cubic perovskite RbPbCl3 in Pm-3m by r2SCAN+rVV10 shifted to the HSE06 gap → α_dir(589 nm) 0.00 per μm, maximum theoretical PV efficiency for a 0.5-micrometer-thick absorber (direct absorption only) 9.0 %
YPd8Ga4 in I4/mmm by r²SCAN → ρλ figure of merit along the worst transport axis 14.4 ×10⁻¹⁶ Ω m²
MnFe₃Ga₂ in C2/c, monoclinic by r²SCAN → 4p orbital population per Ga atom (occupied states) 2.6, EF-referenced center of mass of the occupied Ga 4p partial DOS -3.96 eV
Ni2FeGa in P4/mmm by r²SCAN → R at λ = 450 nm 61 %, R at λ = 550 nm 57 %, R at λ = 633 nm 58 %, R at λ = 650 nm 59 %
BaCaRu₂Si₂ in P4mm, tetragonal by r²SCAN → wavelength of the dip in reflectivity 670 nm, minimum reflectance of the dip 35 %
DyMoO₄Cl in C2/m, monoclinic by HSE (remark: 4f levels left out) → computed band gap 3.80 eV
MnNbO4 in P2/c by r2SCAN+U → nearest-neighbour Mn–O distance 1.89 Å, nearest-neighbour Nb–O distance 1.92 Å
MgIn₂F₄ in I4/mmm, tetragonal by r²SCAN → ΔHf -2.60 eV/atom
YTiO₃ in Cc, monoclinic by r2SCAN+U → hole effective mass along [100] 24 m_0, b-axis hole mass mh,b 37 m_0
Sc4P3S in Cmmm by r²SCAN → bulk modulus B 104 GPa
Zn₂VWO₆ in P2₁/c, monoclinic by r2SCAN+U → average volume of zinc atoms by Bader partitioning 9.2 Å3, average volume of vanadium atoms by Bader partitioning 8.0 Å3, average volume of tungsten atoms by Bader partitioning 9.5 Å3, average volume of oxygen atoms by Bader partitioning 11.2 Å3
Cs₃Na₂LaCl₉ in P-3m1, trigonal by r2SCAN+rVV10 → ΔHf -2.23 eV/atom
Ta₄Nb₅Ru in P4/mmm, tetragonal by r²SCAN → ε2 at 3 eV excluding the intraband (Drude) term 18, ε2 at 5 eV excluding the intraband (Drude) term 18
Tl₂Ni₃PdSe₆ in P-3m1, trigonal by r²SCAN → energy above the ground-state hull 18 meV per atom, E_coh 3.52 eV/atom, density 7.26 g cm⁻³, formation energy with SOC -0.386 eV/atom
MgNb₂Rh₃Bi₃ in Cc, monoclinic by HSE → computed band gap 1.27 eV
RhIrO₄ in Cmmm, orthorhombic by r²SCAN → mean local plus induced spin moment per Ir atom 0.47 μB
MgRuSi in Pnma, orthorhombic by r²SCAN → 4d orbital population per Ru atom (occupied states) 7.8, EF-referenced center of mass of the occupied Ru 4d partial DOS -2.43 eV, 3p orbital population per Si atom (occupied states) 3.1, EF-referenced center of mass of the occupied Si 3p partial DOS -3.65 eV
Sr(SH)I in P63mc by r2SCAN+rVV10 → conduction-band effective mass 0.64 m_0
Na₂ZnH₄ in Pnma, orthorhombic by r2SCAN shifted to the HSE06 gap → real part of the refractive index for E ∥ a at 589 nm 1.81, refractive index n along [010] at λ = 589 nm 1.82, refractive index nc at 589 nm 1.82
HfGaGe in Cmcm, orthorhombic by r²SCAN → distance between nearest gallium atoms 2.68 Å, nearest-neighbour Hf–Ge distance 2.72 Å
In12Ga6Ge in R-3 by r²SCAN → 4p orbital population per Ga atom (occupied states) 1.9, EF-referenced center of mass of the occupied Ga 4p partial DOS -3.74 eV, 4s orbital population per Ge atom (occupied states) 1.5, EF-referenced center of mass of the occupied Ge 4s partial DOS -7.66 eV, 4p orbital population per Ge atom (occupied states) 2.4, EF-referenced center of mass of the occupied Ge 4p partial DOS -4.31 eV
ScHf3Zn8 in P3m1 by r²SCAN → volume per atom 16.2 A^3/atom
TlPaF₆ in R-3m, rhombohedral by r²SCAN → average volume of thallium atoms by Bader partitioning 29.7 Å3, average volume of protactinium atoms by Bader partitioning 15.9 Å3, average volume of fluorine atoms by Bader partitioning 17.3 Å3
HfMnGa in P6₃/mmc, hexagonal by r²SCAN → 400–700 nm absorption cross section per volume of a sphere in water in the small-particle limit 14 μm²/μm³, 700–1350 nm absorption cross section per volume of a sphere in water in the small-particle limit 3.9 μm²/μm³